We ran r2SCAN+rVV10 on methoxo(methyl)bis(methylcyclopentadienyl)hafnium adsorbed on a full inhibitor layer of (dimethylamino)trimethylsilane (bound by SiMe3(NMe2) + H* → SiC3H9* + C2H7N; 2.8 per nm²), less one molecule per cell, on amorphous SiO2 with 4.1 OH per nm² (1.45 nm² cell) (remark: not checked against measurements; one patch of a glass that a learned potential made; the slab has a lower form) and found that its molecular adsorption energy (negative if bound) is -1.00 eV.
When tetrakis(ethylmethylamido)hafnium adsorbed on a full inhibitor layer of butylphosphonic acid (bound by BuPO3H2 → PC4H10O3* + ½ H2; 5.7 per nm²), less one molecule per cell, on bare ruthenium(0001) (1.57 nm² cell) is calculated with optB88-vdW//r2SCAN+rVV10 (remark: not checked against measurements; the reference layer relaxed to a lower form), the molecular adsorption energy (negative if bound) is -0.94 eV.
When tricarbonyl(2,3-dimethylbutadiene)ruthenium adsorbed on a full inhibitor layer of trimethoxy(propyl)silane (bound by Si(nPr)(OMe)3 → SiC5H13O2* + CH3O*; 1.7 per nm²) on pristine TiN(100) (1.78 nm² cell) is calculated with rev-vdW-DF2//r2SCAN+rVV10 (remark: not checked against measurements; its electronic state is in doubt), the molecular adsorption energy (negative if bound) is -0.49 eV.
We ran rev-vdW-DF2//r2SCAN+rVV10 on Mo(CO)6 adsorbed on a full inhibitor layer of thiophene (bound by thiophene → C4H4S*; 2.7 per nm²) on bare tungsten(110) (1.48 nm² cell) (remark: not checked against measurements) and found that its molecular adsorption energy (negative if bound) is -0.49 eV.
We ran optB88-vdW//r2SCAN+rVV10 on H2O adsorbed on a full inhibitor layer of pyridine (bound by pyridine → C5H4N* + ½ H2; 4.7 per nm²) on bare Cu(111) (1.48 nm² cell) (remark: r2SCAN+rVV10 missed its lab check on layers' densities and losses) and found that its molecular adsorption energy (negative if bound) is -0.32 eV.
When (cyclopentadienyl)tris(dimethylamido)hafnium adsorbed on a full inhibitor layer of trichloro(propyl)silane (bound by Si(nPr)Cl3 + H* → SiC3H7Cl2* + HCl; 2.6 per nm²) on amorphous Si3N4 with surface densities of 4.3 NH2 and 4.3 NH per nm² (1.16 nm² cell) is calculated with r2SCAN+rVV10 (remark: not checked against measurements; one patch of a glass that a learned potential made; the slab has a lower form), the molecular adsorption energy (negative if bound) is -0.79 eV.
When tetrakis(dimethylamido)hafnium adsorbed on a full inhibitor layer of (diethylamino)trimethylsilane (bound by SiMe3(NEt2) + H* → SiC3H9* + C4H11N; 2.5 per nm²), less one molecule per cell, on amorphous HfO2 with 6.7 OH per nm² (1.19 nm² cell) is calculated with optB88-vdW//r2SCAN+rVV10 (remark: not checked against measurements; one patch of a glass that a learned potential made), the molecular adsorption energy (negative if bound) is -1.33 eV.